Mg2ScN (space group R-3m) by HSE06 -> shear modulus (Hill average) 30.47 GPa, Young's modulus (Hill average) 78.95 GPa, elastic constant C11 159.0 GPa, elastic constant C12 42.39 GPa, elastic constant C13 23.55 GPa, elastic constant C33 101.6 GPa
monoclinic ordered GeS0.625Se0.125Te0.25 (space group P2/m) by PBEsol -> energy of formation -0.18 eV per atom
tetragonal Mn4PtPd2Ni3 (space group P4mm) by r²SCAN -> elastic constant C13 148.1 GPa, elastic constant C33 198.7 GPa, elastic constant C44 105.8 GPa, largest spin moment on one atom 4.025 μB, Poisson's ratio (Hill average) 0.319, longitudinal speed of sound in a polycrystal 5.016 km/s
MgMnMo2O8 (space group P2), +1% biaxial strain in the (010) plane by HSE06 -> lattice constant a 4.798 Å, lattice constant b 5.687 Å, lattice constant c 4.960 Å, density 4.896 g/cm³, mean distance to the nearest neighbour 1.855 Å, shortest distance from O to its first shell of neighbours 1.764 Å
W2CoPt9 (space group P4/mmm) by HISS -> volume 14.9 Å³ per atom
monoclinic Sr2Cd2As3 (space group C2/m) by SevenNet-l3i5 (machine-learned potential) -> energy of formation -0.77 eV per atom
tetragonal HfRhNiZn (space group I-4m2) by OFR2 -> density of states within about 0.2 eV of the Fermi level 0.336 states/eV per atom, mean Fermi velocity 5.884 10⁵ m/s
TaMoTe4 (space group Amm2) by rev-vdW-DF2 -> density of states within about 0.2 eV of the Fermi level 0.604 states/eV per atom
Ge2Hg2STe3 (space group P4/mmm) by vdW-DF2 -> energy of formation -0.01 eV per atom
CoTl2 (space group Fddd) by PBEsol -> energy of formation 0.31 eV per atom
orthorhombic Hf4CN (space group Cmmm) by LAK -> density of states within about 0.2 eV of the Fermi level 0.381 states/eV per atom
rhombohedral Ta7Rh6 (space group R-3m) by PBEsol -> volume 15.8 Å³ per atom